We ran r2SCAN+D3(BJ) on TiZrPtS6 in P3m1 and found that its elastic modulus C13 is 13.65 GPa, its elastic modulus C33 is 38.21 GPa, its elastic modulus C44 is 14.74 GPa and its ν_VRH is 0.218.
When ScHfP2 in P4/mmm is calculated with BEEF-vdW, the elastic modulus C13 is 38.48 GPa, the elastic modulus C33 is 293.2 GPa, the elastic modulus C44 is 56.93 GPa, the orientationally averaged unscreened plasma frequency is 5.407 eV, the in-plane Drude plasma frequency is 5.361 eV and the bare c-axis plasma frequency ωp,c is 5.496 eV.
When Ba4N2HI in R-3m is calculated with HSE06 hybrid DFT, the elastic modulus C13 is 19.78 GPa, the elastic modulus C33 is 61.83 GPa, the elastic modulus C44 is 17.98 GPa, the ν_VRH is 0.280, the longitudinal wave velocity of the polycrystalline aggregate is 3.400 km/s and the polycrystalline shear wave velocity is 1.879 km/s.
We ran DFT (PBEsol) on TiCoAl2 in P4/mmm and found that its elastic modulus C13 is 114.2 GPa, its elastic modulus C33 is 194.2 GPa, its elastic modulus C44 is 131.2 GPa, its orientationally averaged unscreened plasma frequency is 4.444 eV, its in-plane Drude plasma frequency is 4.371 eV and its bare c-axis plasma frequency ωp,c is 4.586 eV.